Simulation summary

the aqueous cleavage of the Si-O bond of SiF-O at a bridgehead of the cage Si(OSiH2O)3SiH (a cluster model of SiO2) by HF with H3O⁺, 3 further explicit waters, etchant at 1 mol/L, its parts already together, associative path by LC-ωPBE-D3(BJ)/SMD//B3LYP-D4 (remark: this method missed its lab check; the change with temperature is unreliable) -> common logarithm of the transition-state theory (TST) rate per bond per second with 1 molar pre-associated etchant at 80 °C 0.8
Si–O bond cleavage in SiF₃-OSiH₃ (a cluster model of SiO₂) by F⁻ in aqueous solution, no extra explicit H2O, [etchant] = 1 M, associative mechanism by DLPNO-CCSD(T)/CBS//B3LYP-D4 plus ωB97M-V/SMD solvation (remark: this method missed its lab check; the change with temperature is unreliable; rough, as its top isn't a saddle; with so few waters the barrier may be far off) -> log10 of the reaction rate per bond in 1/s from the Eyring equation at 80 °C with 1 M etchant -8.1
the aqueous cleavage of the Hf-O bond of Hf(OH)3-OHf(OH)3 (a cluster model of HfO2) by water, no further explicit waters, etchant at 1 mol/L, hydrolysis by r²SCAN-D4/SMD//B3LYP-D4 (remark: this method missed its lab check; the change with temperature is unreliable; the metal has fewer neighbors than in many solids, so may react far more easily than its film; the metal may hold too few waters; ωB97M-V's barriers on metals are below measured ones; forms with a further bridge, which can be much lower, were left out) -> log10 of the pseudo-first-order Eyring rate constant per bond in s⁻¹ at 80 °C in pure water 5.4, log10 of the pseudo-first-order Eyring rate constant per bond in s⁻¹ at 160 °C in pure water 6.8
the aqueous cleavage of the Al-Sb bond of Al(OH)2(H2O)-SbH2 (a cluster model of AlSb) by HCl, 3 further explicit waters, etchant at 1 mol/L, its parts already together, a path on which the metal first binds the new group by LC-ωPBE-D3(BJ)/SMD//B3LYP-D4 (remark: this method missed its lab check; the change with temperature is unreliable; the metal has fewer neighbors than in many solids, so may react far more easily than its film; the metal may hold too few waters; ωB97M-V's barriers on metals are below measured ones) -> common logarithm of the transition-state theory (TST) rate per bond per second with 1 molar pre-associated etchant at 80 °C 7.2
HCl-assisted oxidation by H₂O₂ in water of the Si-Ge bond in a Si(OH)₃-GeH₃ cluster representing SiGe, 3 more explicit waters, c(etchant) = 1 mol/L, etchant preassembled, oxidation in multiple steps by PBE0-D3(BJ)/SMD//B3LYP-D4 (remark: this method missed its lab check; the change with temperature is unreliable; ωB97M-V's barriers for Ge and SiGe are far above those from measured etch rates) -> common logarithm of the transition-state theory (TST) rate per bond per second with 1 molar pre-associated etchant at 80 °C 0.0
aqueous cleavage of the In-O bond of In(OH)2(H2O)-OZn(OH)(H2O)2 (a cluster model of an oxide of In, Ga, Zn or Sn, such as IGZO or ITO) by H2O2 (keeping its O-O bond), with 3 extra explicit water molecules and 1 M etchant, route where the new group first attaches to the metal by LC-ωPBE-D3(BJ)/SMD//B3LYP-D4 (remark: this method missed its lab check; the change with temperature is unreliable; the metal has fewer neighbors than in many solids, so may react far more easily than its film; the metal may hold too few waters; ωB97M-V's barriers on metals are below measured ones; forms with a further bridge, which can be much lower, were left out) -> log10 of the reaction rate per bond in 1/s from the Eyring equation at 80 °C with 1 M etchant 6.8
aqueous cleavage of the Ga-O bond of Ga(OH)2(H2O)-OSn(OH)3 (a cluster model of an oxide of In, Ga, Zn or Sn, such as IGZO or ITO) by water, hydrolysis pathway, in pure water, 3 extra water molecules treated explicitly by PBE0-D3(BJ)/SMD//B3LYP-D4 (remark: this method missed its lab check; the change with temperature is unreliable; the metal has fewer neighbors than in many solids, so may react far more easily than its film; the metal may hold too few waters; ωB97M-V's barriers on metals are below measured ones; forms with a further bridge, which can be much lower, were left out) -> log10 of the pseudo-first-order Eyring rate constant per bond in s⁻¹ at 80 °C in pure water 8.5, log10 of the pseudo-first-order Eyring rate constant per bond in s⁻¹ at 160 °C in pure water 9.4
the aqueous oxidation of the Si-C bond of Si(OSiH3)(OH)2-CH3 (a cluster model of a low-k organosilicate) by H2O2 with F⁻, 3 further explicit waters, etchant at 1 mol/L, its parts already together, multistep oxidation by r²SCAN-D4/SMD//B3LYP-D4 (remark: this method missed its lab check; the change with temperature is unreliable) -> common logarithm of the transition-state theory (TST) rate per bond per second with 1 molar pre-associated etchant at 80 °C -4.2
aqueous cleavage of the Hf-O bond of Hf(OH)3-OTi(OH)3 (a cluster model of doped or mixed HfO2) by F⁻, with 3 extra explicit water molecules and 1 M etchant, route where the new group first attaches to the metal by r²SCAN-D4/SMD//B3LYP-D4 (remark: this method missed its lab check; the metal has fewer neighbors than in many solids, so may react far more easily than its film; the metal may hold too few waters; ωB97M-V's barriers on metals are below measured ones; forms with a further bridge, which can be much lower, were left out) -> log10 of the reaction rate per bond in 1/s from the Eyring equation at 25 °C with 1 M etchant 2.7
breaking of the Zr-O bond in a cluster model of ZrO₂, Zr(OH)F₂-OZr(OH)₃, on reaction with HF in the aqueous phase, with 3 extra explicit water molecules and 1 M etchant, route where the new group first attaches to the metal by r²SCAN-D4/SMD//B3LYP-D4 (remark: this method missed its lab check; the change with temperature is unreliable; the metal has fewer neighbors than in many solids, so may react far more easily than its film; the metal may hold too few waters; ωB97M-V's barriers on metals are below measured ones; forms with a further bridge, which can be much lower, were left out) -> log10 of the reaction rate per bond in 1/s from the Eyring equation at 80 °C with 1 M etchant 5.4
aqueous HF₂⁻ attack on the Si-H bond of the H-rich nitride or polysilazane model cluster SiH(NH₂)₂-H, 3 extra explicit H2O, [etchant] = 1 M, associative pathway by DLPNO-CCSD(T)/CBS//B3LYP-D4 plus ωB97M-V/SMD solvation (remark: this method missed its lab check; the change with temperature is unreliable; probably overstates the barrier, as another protonated group would leave first) -> log10 of the reaction rate per bond in 1/s from the Eyring equation at 80 °C with 1 M etchant -1.8
aqueous cleavage of the Si-Si bond of Si(OH)3-SiH2PH2 (a cluster model of phosphorus-doped silicon) by water, model with 3 extra explicit waters, reacting associatively in pure water by PBE0-D3(BJ)/SMD//B3LYP-D4 (remark: this method missed its lab check; the change with temperature is unreliable) -> log10 of the pseudo-first-order Eyring rate constant per bond in s⁻¹ at 80 °C in pure water -2.2, log10 of the pseudo-first-order Eyring rate constant per bond in s⁻¹ at 160 °C in pure water -1.2
the aqueous cleavage of the Hf-N bond of HfF3-NHHf(OH)3 (a cluster model of the oxidised surface of a nitride of Hf) by OH⁻, 3 further explicit waters, etchant at 1 mol/L, hydrolysis by ωB97M-V/C-PCM//B3LYP-D4 (remark: this method missed its lab check; the change with temperature is unreliable; the metal has fewer neighbors than in many solids, so may react far more easily than its film; the metal may hold too few waters; ωB97M-V's barriers on metals are below measured ones; forms with a further bridge, which can be much lower, were left out) -> log10 of the reaction rate per bond in 1/s from the Eyring equation at 80 °C with 1 M etchant -2.4
the aqueous cleavage of the Ge-Sn bond of GeH2(OH)-SnH3 (a cluster model of GeSn) by F⁻, 3 further explicit waters, etchant at 1 mol/L, direct path with no adduct by ωB97M-V/SMD//B3LYP-D4 (remark: this method missed its lab check) -> log10 of the reaction rate per bond in 1/s from the Eyring equation at 25 °C with 1 M etchant -8.7, Eyring log(k_2/M⁻¹ s⁻¹) per bond at 25 °C and infinite dilution -8.7
the aqueous cleavage of the Si-O bond of Si(OH)3-OH by HF, 6 further explicit waters, etchant at 1 mol/L, associative path by LC-ωPBE-D3(BJ)/SMD//B3LYP-D4 (remark: this method missed its lab check; the change with temperature is unreliable) -> log10 of the reaction rate per bond in 1/s from the Eyring equation at 80 °C with 1 M etchant 1.9
aq. H₂O₂ oxidation of InCl₂(H₂O)-SbH₂ (In-Sb bond, InSb cluster model), with 3 extra water molecules treated explicitly, 1 mol L⁻¹ etchant, oxidation via a multistep mechanism by LC-ωPBE-D3(BJ)/SMD//B3LYP-D4 (remark: this method missed its lab check; the metal has fewer neighbors than in many solids, so may react far more easily than its film; the metal may hold too few waters; ωB97M-V's barriers on metals are below measured ones) -> log10 of the reaction rate per bond in 1/s from the Eyring equation at 25 °C with 1 M etchant -11.9
the aqueous cleavage of the Ge-O bond of Ge(OH)3-OSiH3 (a cluster model of SiGe's oxide) by OH⁻, 1 further explicit water, etchant at 1 mol/L, associative path by r²SCAN-D4/SMD//B3LYP-D4 (remark: this method missed its lab check; the change with temperature is unreliable; with so few waters the barrier may be far off) -> log10 of the reaction rate per bond in 1/s from the Eyring equation at 80 °C with 1 M etchant 8.6
hydrolytic cleavage of the indium–nitrogen bond of the InN model compound InF₂(H₂O)-NHIn(OH)₂(H₂O) by H₃O⁺ in aqueous acid, microsolvated by 3 additional H2O, c(etchant) = 1 mol/L, bond hydrolysis by LC-ωPBE-D3(BJ)/SMD//B3LYP-D4 (remark: this method missed its lab check; the change with temperature is unreliable; the metal has fewer neighbors than in many solids, so may react far more easily than its film; the metal may hold too few waters; ωB97M-V's barriers on metals are below measured ones; forms with a further bridge, which can be much lower, were left out) -> log10 of the reaction rate per bond in 1/s from the Eyring equation at 80 °C with 1 M etchant 1.4, log10 of the reaction rate per bond in 1/s from the Eyring equation at 160 °C with 1 M etchant 3.6
cleavage of the Sc–N bond by aqueous OH⁻ in the ScF₂(H₂O)-NHSc(OH)₂(H₂O) cluster model of ScN, microsolvated by 3 additional H2O, c(etchant) = 1 mol/L, bond hydrolysis by LC-ωPBE-D3(BJ)/SMD//B3LYP-D4 (remark: this method missed its lab check; the change with temperature is unreliable; the metal has fewer neighbors than in many solids, so may react far more easily than its film; the metal may hold too few waters; ωB97M-V's barriers on metals are below measured ones; forms with a further bridge, which can be much lower, were left out) -> log10 of the reaction rate per bond in 1/s from the Eyring equation at 80 °C with 1 M etchant 6.0
the aqueous cleavage of the Si-O bond of Si(OH)F2-OSiH3 (a cluster model of SiO2) by acid hydrolysis with H3O⁺, 6 further explicit waters, etchant at 1 mol/L, associative path by LC-ωPBE-D3(BJ)/SMD//B3LYP-D4 (remark: this method missed its lab check; the change with temperature is unreliable; probably too high, as the hydronium must stay beside the bond) -> log10 of the reaction rate per bond in 1/s from the Eyring equation at 80 °C with 1 M etchant 2.0, log10 of the reaction rate per bond in 1/s from the Eyring equation at 160 °C with 1 M etchant 2.0
hydrolysis of the Si–O bond in the SiO₂ cluster model SiF₃-OSiH₃ by H2O in aqueous solution, model with 4 extra explicit waters, reacting associatively in pure water by r²SCAN-D4/SMD//B3LYP-D4 (remark: this method missed its lab check; the change with temperature is unreliable) -> log10 of the pseudo-first-order Eyring rate constant per bond in s⁻¹ at 80 °C in pure water 7.1, log10 of the pseudo-first-order Eyring rate constant per bond in s⁻¹ at 160 °C in pure water 6.6
Zn–O cleavage by HF(aq) in Zn(OH)(H₂O)₂–OGa(OH)₂(H₂O) (In, Ga, Zn or Sn oxide model cluster, e.g. for IGZO or ITO), with 3 extra explicit water molecules and 1 M etchant, route where the new group first attaches to the metal by PBE0-D3(BJ)/SMD//B3LYP-D4 (remark: this method missed its lab check; the change with temperature is unreliable; the metal has fewer neighbors than in many solids, so may react far more easily than its film; the metal may hold too few waters; ωB97M-V's barriers on metals are below measured ones; forms with a further bridge, which can be much lower, were left out) -> log10 of the reaction rate per bond in 1/s from the Eyring equation at 80 °C with 1 M etchant 8.0
HF₂⁻-mediated Ge–O cleavage of Ge(OH)F₂-OSiH₃, a cluster model of oxidized SiGe, in aqueous solution, 3 extra explicit H2O, [etchant] = 1 M, associative pathway by ωB97M-V/C-PCM//B3LYP-D4 (remark: this method missed its lab check; the change with temperature is unreliable) -> log10 of the reaction rate per bond in 1/s from the Eyring equation at 80 °C with 1 M etchant 6.5
breaking of the Ge-O bond in a cluster model of GeO₂, Ge(OGeH₃)₂(OH)-OGeH₃, on reaction with H₃PO₄ in the aqueous phase, 3 extra explicit H2O, [etchant] = 1 M, associative pathway by LC-ωPBE-D3(BJ)/SMD//B3LYP-D4 (remark: this method missed its lab check; the change with temperature is unreliable) -> log10 of the reaction rate per bond in 1/s from the Eyring equation at 80 °C with 1 M etchant 5.1, log10 of the reaction rate per bond in 1/s from the Eyring equation at 160 °C with 1 M etchant 4.1